* vapor-phase elimination of atomic F from WF2(OH) to give WF(OH): CCSD(T)//ωB97X-D3(BJ) (remark: not checked against measurements; a ground state's spin is unsure) bond dissociation energy at 0 K 5.27 eV
* Rh + Te system (two neutral atoms in free space), lowest electronic state found, head-on collision, by centre-of-mass energy: scalar-relativistic r²SCAN (remark: not checked against measurements) closest-approach distance at 1 eV 1.898 Å, closest-approach distance at 3 eV 1.828 Å, closest-approach distance at 10 eV 1.675 Å, closest-approach distance at 30 eV 1.477 Å, closest-approach distance at 100 eV 1.220 Å, closest-approach distance at 300 eV 0.970 Å
* reaction Ru(acac)2(CO)* → Ru(acac)(CO)* + acac* on Ru(0001), acac: acetylacetonate: optB88-vdW//rev-vdW-DF2 (remark: this method puts whole depositions too far uphill) ΔE_rxn (species adsorbed separately) -0.23 eV
* bilayer-stepped 4H-SiC(000-1):H surface, reaction SiHCl(g) + H* → SiH2Cl* (insertion in a surface bond) at a surface Si atom at a step's edge, 2.62 nm² cell: r²SCAN+rVV10 bond distance of the new Si-Si bond in the product state 2.39 Å, d(Si-H) of the new bond, product 1.48 Å
* Mg-Ru compound Mg3Ru2 (P4_132, cubic), r2SCAN structure: HSE06 + Boltzmann transport with a constant mean free path (remark: not checked against measurements) transverse orbital magnetoresistance ratio averaged over three axes for field times mean free path of 100 T nm 0.82 %, transverse orbital magnetoresistance ratio averaged over three axes for field times mean free path of 1000 T nm 41 %, ordinary (orbital) longitudinal magnetoresistance averaged over three axes at a field–mean-free-path product of 100 T nm 0.42 %, ordinary (orbital) longitudinal magnetoresistance averaged over three axes at a field–mean-free-path product of 1000 T nm 11 %
* HfO2/SiO2 on strained Si0.75Ge0.25(001) lattice-matched in plane to Si, Ge atom (bonded to 2 Si at 2.36 to 2.38 Å, 1 Ge at 2.44 Å and 1 Sb at 2.63 Å; bonded to the added Sb; 1.8 Å into the Si0.75Ge0.25 from the Si0.75Ge0.25/SiO2 interface at the channel's lower face) at a Si dangling bond (backed by two Ge and one O) with Sb in place of the Si (charge 0; at the Si0.75Ge0.25/SiO2 interface at the channel's lower face) in a stack: PBEsol ΔSCF on HSE06 geometries (remark: atoms' shifts narrowly missed their lab check; one small model of the interface; the alloy is an ordered stand-in) Ge 2p core-level shift relative to the mean binding energy inside defect-free Si0.75Ge0.25 -0.01 eV, germanium 2p chemical shift excluding final-state screening, referred to the average photoemission line inside the Si0.75Ge0.25 without the defect -0.04 eV, Ge 2p CLS, final-state term (zero at the mean line inside defect-free Si0.75Ge0.25) 0.03 eV
* ionizing electron–C2F5CN collision in the gas phase that yields the CF2CN cation, a neutral CF3 fragment and 2 free electrons, parent molecule: pentafluoropropionitrile: PBE0-D3(BJ)//ωB97X-D3(BJ) 0 K thermochemical limit for the reaction 13.00 eV
* indium gallium zinc oxide InGaZnO4 (P2/m, monoclinic), Zn_Ga-Mg_Zn, Ga and Zn ordered in rows, charge 0, spin 1/2, about C1 symmetry, nucleus: Ga with 5 O at 1.88 to 2.00 Å, 1.94 Å from the atom with the most spin: DD-PBE0 on HSE06 geometries (remark: the isotropic part lacks core polarization) Fermi contact term for ⁶⁹Ga -66.3 MHz, dipolar hyperfine coupling T(⁶⁹Ga) (A∥ = A_iso + 2T) 1.12 MHz
* gaseous MoF3, 10 Pa in 100 Pa of N2: unimolecular rate theory on ωB97M-V//PBE0-D3(BJ) (remark: this method missed its lab check on main-group rates) lg(k_upper / s⁻¹) at 100 °C, one-step unimolecular decomposition, sum over channels -59.2, lg(k_upper / s⁻¹) at 200 °C, one-step unimolecular decomposition, sum over channels -43.9, lg(k_upper / s⁻¹) at 300 °C, one-step unimolecular decomposition, sum over channels -34.0, lg(k_upper / s⁻¹) at 400 °C, one-step unimolecular decomposition, sum over channels -27.1
* F at the Σ3 (111)[1-10] symmetric tilt grain boundary (coherent twin) in fcc Rh, substituting for Rh, 1.33 solute atoms per nm²: PBEsol + Landauer transport (remark: the same calculation in r2SCAN missed its lab check on pure metals' clean boundaries; may not be converged) ΔRA relative to the clean boundary 0.0985 fΩ m², resistance-area product 0.176 fΩ m², 1 − T̄ (T̄ = mean electron transmission probability) 28.0 %, ballistic Landauer conductance per unit area 1.585 ×10¹⁵ S/m²
* diamond cubic Si (Fd-3m), S on Si's site: DD-RSH-CAM ε(+2/+1) − E_v 0.40 eV, E_c − ε(+2/+1) 0.69 eV, ε(+1/0) − E_v 0.75 eV, E_c − ε(+1/0) 0.33 eV; vs measured: Si (Fd-3m): defect level below the conduction band = 0.3 eV (single crystal, for S, deep double donor), defect level below the conduction band = 0.61 eV (for S, double donor, singly ionized state, isolated substitutional), defect level below the conduction band = 0.31 eV (for S, donor), defect level below the conduction band = 0.11 eV (single crystal, for S, donor, neutral S center, infrared absorption)
* amorphous SiO2 surface bearing 4.1 OH groups per nm², reaction O-H* + RuO4 → O-RuO3(OH)* at a full inhibitor layer of benzotriazole (bound by benzotriazole + OH* → C6H4N3* + H2O; 2.1 per nm²), less one molecule per cell,, 1.45 nm² cell, gas at 10 Pa: transition-state theory on r²SCAN+rVV10 (remark: not checked against measurements; one patch of a glass that a learned potential made; the product can fall back, so it assumes a further step that takes 1 s; the reference layer relaxed to a lower form; the slab has a lower form; with estimated vibrations) log10(net TOF / s⁻¹) at 150 °C, without competing reactions -20.0, log10(net TOF / s⁻¹) at 250 °C, without competing reactions -18.5, log10(net TOF / s⁻¹) at 350 °C, without competing reactions -17.5
* CH2C(CH2)N(a) → CH2CN(a) + CH2(a), NiSi(111), Ni/Si termination: RPBE//rev-vdW-DF2 (remark: not checked against measurements; the surface itself rearranges) ΔE_rxn (species adsorbed separately) 0.40 eV
* amorphous HfO2 surface bearing 6.7 OH groups per nm², reaction O-H* + Ru(EtCp)2 → O-Ru(EtCp)* + EtCpH (Ru(EtCp)2 = bis(ethylcyclopentadienyl)ruthenium) at a full inhibitor layer of butylphosphonic acid (bound by BuPO3H2 + OH* → PC4H10O3* + H2O; 3.3 per nm²), 1.19 nm² cell, gas at 10 Pa: transition-state theory on rev-vdW-DF2//r²SCAN+rVV10 (remark: not checked against measurements; one patch of a glass that a learned potential made; with estimated vibrations) log10(net TOF / s⁻¹) at 150 °C, without competing reactions -37.8, log10(net TOF / s⁻¹) at 250 °C, without competing reactions -30.9, log10(net TOF / s⁻¹) at 350 °C, without competing reactions -26.2
* one Sc atom on unsupported perfect graphene: HSE06+rVV10 on r²SCAN+rVV10 geometries (remark: the same calculation in r2SCAN+rVV10 missed its lab check) binding energy at the global-minimum site with respect to the free atom, positive if bound 1.20 eV, transition-state energy for penetration relative to the free atom 6.56 eV
* gas-phase reaction Hf(NEt2)(OMe)3 → Hf(NEt2)(OMe)2 + OMe: ωB97M(2)//PBE0-D3(BJ) (remark: not checked against measurements) bond dissociation enthalpy, ΔH_298 487.3 kJ mol⁻¹
* a-InGaZnO (In:Ga:Zn = 3:1:2), H atom (neighbours In at 1.85 Å (which has 4 O), In at 1.99 Å (5 O); nearest O at 2.75 and 2.79 Å) at an O vacancy holding one H (charge +1; as H on metal; the missing O was bonded to 2 In, 1 Ga and 1 Zn; nearest metals In at 2.0 Å, In at 2.2 Å, Ga at 2.3 Å, Zn at 2.9 Å and Ga at 3.3 Å): LAK on r²SCAN geometries (remark: such values missed their lab check, which had only other elements; a learned potential made the glass) nuclear quadrupole coupling constant C_Q of ²H 0.060 MHz, η (EFG) 0.22
* pristine mixed-dimer-terminated InP(001)-2×4, neutral S atom on P's site, 2.77 nm² cell: RPBE//r²SCAN+rVV10 (remark: r2SCAN+rVV10 missed its lab check; includes a rearrangement of the surface) segregation energy from the seventh atomic layer to the fifth atomic layer (negative if favourable) -0.14 eV
* TiN(111), with a full layer of O in the places of the next N, and H on one O in three, Hf atom (bonded to 4 F, and to O of the surface) of intact adsorbed HfF4, coverage 1.08 per nm²: RPBE ΔSCF on r²SCAN+rVV10 geometries (remark: its lab check passed, but had no case like this; an idealized termination; its calibration, in a metal, may not carry over; less sure for a transition metal in a compound) E_B(Hf 4f7/2) (E_F = 0, calibrated to one experimental line) 17.33 eV
* an adatom of O on free-standing monolayer SnO: r²SCAN+rVV10 (remark: not checked against measurements) binding energy of the free neutral atom to the sheet (positive if bound) 4.01 eV
* single Cu adatom on the Cu_0.75Ti_0.25 surface alloy on Cu(111) (alloyed in the top layer only): transition-state theory on r²SCAN+rVV10 (remark: not checked against measurements; the added element's arrangement is assumed; the prefactor is assumed, and may be tenfold off) atomic exchange rate per path, adatom with surface atom, at 25 °C 1.7 s⁻¹, atomic exchange rate per path, adatom with surface atom, at 100 °C 480 s⁻¹, atomic exchange rate per path, adatom with surface atom, at 250 °C 300000 s⁻¹, atomic exchange rate per path, adatom with surface atom, at 400 °C 1.1e+07 s⁻¹
* single Co atom on free-standing graphene with a six-atom vacancy (one ring removed) whose 6 edge atoms are each terminated by one H: HSE06+rVV10 on r²SCAN+rVV10 geometries (remark: not checked against measurements; assumes that the spin changes freely) through-sheet diffusion barrier from where the atom lands 1.13 eV
* one Ru atom on free-standing pristine monolayer 1H-MoS2, at 6% biaxial tension, where it lands: r²SCAN+rVV10 QTAIM charge of Ru 0.47 e, atomic moment of ruthenium by Hirshfeld analysis 1.51 μ_B, total magnetization 2 μ_B, minimum Ru–S distance 2.30 Å, minimum Ru–Mo distance 2.62 Å
* hydroxylated rutile SnO2(110), with 4.7 terminal OH and 4.7 bridging OH per nm², reaction O-H* + MoO2Cl2 → O-MoO2Cl* + HCl (first ligand exchange), 1.29 nm² cell: HSE06-D3(BJ)//r²SCAN+rVV10 (remark: not checked against measurements; sensitive to the slab's thickness) precursor-state adsorption energy before reaction (negative = bound) -1.14 eV, reaction energy ΔE, separated reactants → separated products -0.39 eV, reaction energy at the most stable site found, from separated reactants to separated products -0.50 eV, E_rxn with the gaseous product still adsorbed, relative to the separated reactants -0.49 eV, E_des (product) 0.10 eV
* pristine NiAl (110) facet, Si atom (bonded to 2 H, and to 2 Ni of the surface) of intact adsorbed SiH4, coverage 1.08 per nm²: r²SCAN on r²SCAN+rVV10 geometries (remark: partly dissociated, with a bond stretched by over 18%) Si Bader charge (ground state) 1.91 e, Si Bader charge (core-hole state, incl. hole charge) 0.76 e, adsorbate Bader electron gain in the core-hole state (overstates charge transfer) 1.52
* decomposition of the PO adsorbate to O and P adatoms on aluminum-terminated RuAl(100): rev-vdW-DF2 (remark: this method missed its lab check) intrinsic activation energy of the surface step, from the adsorbed reactant 0.42 eV
* vacuum-separated Hf0.5Zr0.5O2 (010) slab containing 4 cation planes and constructed from the non-centrosymmetric orthorhombic structure (space group Pca2_1), polar axis c, Hf and Zr in alternate planes, bare: HSE06 on r²SCAN+rVV10 geometries (remark: this method missed its lab check; the k-mesh can miss a band edge) ionization energy from the bulk VBM averaged over both surfaces 8.47 eV
* wurtzite BeO (P6_3mc, hexagonal), P_i: r2SCAN meta-GGA (remark: the guest may have taken a host atom's site; this charge state isn't settled) Bader charge of the P atom in charge state +3 2.32 e, Bader charge of the P atom in charge state -3 -2.34 e
* fcc-Ir(111)/CsCl-structured RuAl(110) heterointerface, listed from the bottom up, matched at 15:8 surface cells, strained by up to 1.7%, close-packed rows parallel: r²SCAN + Landauer transport (remark: this method missed its lab check on sharp joins of pure metals; an idealized interface; it has moments that may be an artifact) resistance-area product 1.14 fΩ m², electron reflection coefficient R (mean), bottom Ir side incidence 69.6 %, mean interface reflection probability for electrons from the upper RuAl 58.6 %, ballistic Landauer conductance per unit area 0.5634 ×10¹⁵ S/m²
* W(CO)6 on 2×1-reconstructed Si0.5Ge0.5(100) with both atoms of each dimer capped by one Cl, coverage 0.82 per nm², intact: HSE06-D3//r²SCAN+rVV10 (remark: not checked against measurements; one random arrangement of the alloy) adsorption energy (negative if bound) -0.51 eV
* the gas-phase abstraction MoF5 + H → MoF4 + HF: transition-state theory with Eckart tunneling on ωB97M-V//ωB97X-D3(BJ) (remark: not checked against measurements) log10 P_rxn (per collision, T = 100 °C, high-pressure limit) -8.2, log10 P_rxn (per collision, T = 200 °C, high-pressure limit) -7.0, log10 P_rxn (per collision, T = 300 °C, high-pressure limit) -6.2, log10 P_rxn (per collision, T = 400 °C, high-pressure limit) -5.7
* magnesium iridium aluminum boride Mg2Ir5AlB2 (P4/mbm, tetragonal), r2SCAN structure: DFT (PBEsol) areal ballistic conductance for transport normal to the (001) plane 0.648 ×10¹⁵ S/m², areal ballistic conductance for transport normal to the (100) plane 0.383 ×10¹⁵ S/m², areal ballistic conductance for transport normal to the (110) plane 0.363 ×10¹⁵ S/m², areal ballistic conductance for transport normal to the (101) plane 0.630 ×10¹⁵ S/m², areal ballistic conductance for transport normal to the (111) plane 0.620 ×10¹⁵ S/m²